DFT results

Formula; Space group; Functional; Excess enthalpy over a mechanical mixture of F-43m AlP and F-43m AlSb [meV per atom]
Al4Sb3P; P-43m; DFT (PBE); 50.27
Al4 P3 Sb1; P-43m, #215; PET-OMat-S (machine-learned potential); 57.62